DFT results

1. Au2CdF8 (C2/m, No. 12), keeping the MgAu2F8 lattice: r2SCAN+rVV10 average nearest-neighbor distance 1.944 Å, mean distance d_avg of the 6 nearest atoms from the Cd site 2.185 Å
2. HfMoRhTa (P4mm, No. 99): r2SCAN c-axis resistivity–mean free path product 41.74 10⁻¹⁶ Ω m²
3. RhSi2Ta2 (P4/mbm, No. 127): optB88-vdW enthalpy of formation -0.49 eV per atom
4. In3AlSbAs3 (Pmm2): LDA bulk elastic modulus 58 GPa
5. double half-Heusler InNi2SbTi2: HISS mean atomic volume 16.7 Å³ per atom
6. ordered ZnS0.25Se0.75 (Cm, No. 8), (001) in-plane biaxial strain of -1.5%: B1WC computed band gap 2.40 eV
7. Cd3Zn3S2Te4 (P3m1): Stillinger-Weber (force field) (remark: without LO-TO splitting) highest optical phonon frequency at Γ 390 cm^-1
8. In3Y2SbTe6 (Cm): PET-OMAD-S (machine-learned potential) enthalpy of formation -0.66 eV per atom
9. C4Mo3Nb5 (Cm, No. 8): HSE03 computed band gap 0.00 eV
10. SrCdIn (Imm2): r2SCAN mean atomic volume 29.2 Å³ per atom
11. AlCa2GaNb2O10 (C2, No. 5): r2SCAN crystallographic density D_x 4.248 g/cc, average nearest-neighbor distance 1.901 Å, unit-cell parameter a 6.733 Å, cell parameter along the b axis 9.007 Å, cell length c 7.394 Å, β (conventional cell) 114.3 degrees
12. Ba2Cd3AuGe4 (C222): LDA density of states within about 0.2 eV of the Fermi energy 0.194 states/eV per atom
13. AlInGa2As3Sb (Amm2): r2SCAN+SOC enthalpy of mixing ΔH_mix from the Amm2 end members In2Ga2As3Sb and Al2Ga2As3Sb 27.08 meV/atom
14. Br2PtSe6 (P-1, No. 2): r2SCAN computed minimum direct energy gap 1.253 eV
15. Zn3SnTe4 (I-42m): PBEsol0 computed band gap 1.29 eV
16. AgCIrY2 (P4/mmm, No. 123): r2SCAN+SOC mean atomic volume 19.4 Å³ per atom